crystal & space group & functional & plasma frequency [eV] & rms band velocity at the Fermi level [×10⁵ m/s] & ρ·λ [×10⁻¹⁶ Ω m²] & minimum plasma frequency [eV] & maximum plasma frequency [eV] & product of bulk resistivity and mean free path (ρ$_{0λ}$) along the optimal axis [×10⁻¹⁶ Ω m²] \\
\hline
Ta12Sn3As & Pmmm & r2SCAN & 3.10 & 2.50 & 15.3 & 2.98 & 3.20 & 14.6 \\
CoPd5Cu6 & Immm & r2SCAN & 5.21 & 7.35 & 13.8 & 5.05 & 5.39 & 13.1 \\
Ba$_2$Pt$_4$ZnGa$_3$ & P$\bar{4}$m2 & r2SCAN & 4.66 & 6.36 & 14.9 & 3.28 & 5.22 & 11.9 \\
Ta$_2$Nb$_9$ & C2/m & r2SCAN & 6.97 & 4.95 & 5.48 & 6.77 & 7.16 & 5.25 \\
Sr$_2$CuGe$_3$ & Fmmm & r2SCAN & 1.73 & 4.70 & 78.8 & 1.33 & 1.92 & 65.0 \\
FeCoRhPt & I$\bar{4}$m2 & r2SCAN & 6.13 & 5.81 & 8.90 & 5.96 & 6.21 & 8.30 \\
YNiAs & P$\bar{6}$m2 & r2SCAN & 3.93 & 4.73 & 16.3 & 3.76 & 4.02 & 15.5 \\
Th$_3$Au$_4$ & R$\bar{3}$ & r2SCAN & 2.14 & 2.20 & 26.1 & 1.94 & 2.24 & 24.7 \\
Pd5AuIn2 & Pbam & r2SCAN & 4.51 & 6.35 & 16.5 & 4.16 & 4.86 & 15.2 \\
NiCoAsO$_6$ & P$\bar{3}$1c & r2SCAN+U & 1.50 & 1.44 & 33.2 & 1.28 & 1.86 & 23.7 \\
TaCrCo & Imma & r2SCAN & 3.31 & 2.47 & 11.9 & 3.19 & 3.40 & 11.4 \\
Ba$_4$Ag$_2$Au$_5$ & P2/m & r2SCAN & 2.58 & 5.40 & 46.2 & 2.05 & 3.11 & 35.3 \\